DFT results

HSE06 run on rhombohedral ordered PbZr₀.₅Ti₀.₅O₃ in R3m, Cr replacing Pb, at the 3a Wyckoff position with 9 O nearest neighbours, average distance 2.77 Å finished: shortest Cr–O bond length, q = -1 = 2.00 angstrom, distance of the Cr atom from the lattice site, charge -1 = 1.32 angstrom, shortest Cr–O bond length, q = -2 = 2.07 angstrom, distance of the Cr atom from the lattice site, charge -2 = 0.70 angstrom
DD-RSH-CAM run on inverse spinel zinc orthostannate in P4₁22, Cr replacing Zn, at the 4a Wyckoff position with 6 O nearest neighbours, average distance 2.13 Å (remark: this charge state isn't settled) finished: shortest Cr–O bond length, q = +4 = 1.86 angstrom, distance of the Cr atom from the lattice site, charge +4 = 0.04 angstrom, shortest Cr–O bond length, q = +3 = 1.86 angstrom, distance of the Cr atom from the lattice site, charge +3 = 0.05 angstrom, shortest Cr–O bond length, q = +1 = 1.98 angstrom, distance of the Cr atom from the lattice site, charge +1 = 0.09 angstrom
HSE06 run on zircon (ZrSiO₄), Cr replacing Zr finished: shortest Cr–O bond length, q = +1 = 1.93 angstrom, distance of the Cr atom from the lattice site, charge +1 = 0.25 angstrom, shortest Cr–O bond length, q = 0 = 1.94 angstrom, distance of the Cr atom from the lattice site, charge 0 = 0.23 angstrom, shortest Cr–O bond length, q = -1 = 1.98 angstrom, distance of the Cr atom from the lattice site, charge -1 = 0.39 angstrom